BaSrHfZrO6 in Pmmm was studied in PBEsol (remark: doubtful: the cell and its end members may not have kept one structure), where its enthalpy of mixing ΔH_mix from the P4/mmm end members Ba₂HfZrO₆ and Sr₂HfZrO₆ equals 1.493 meV per atom.